DFT results

| Crystal | Case | Theory | Remark | Total-energy change per pair of compensating surface charges, relative to the bare film, with H2O consumed (negative if favored) [eV] |
|---|---|---|---|---|
| freestanding ZrO2 membrane with (111) faces and 10 cation layers, derived from the polar oIII polymorph (Pca2_1) | polar axis c, with 1 × (OH⁻ added on the positive face and H⁺ added on the negative face) per 46 Å² cell | PBEsol on r²SCAN+rVV10 geometries | not checked against measurements; the bare film is only metastable | -2.895 |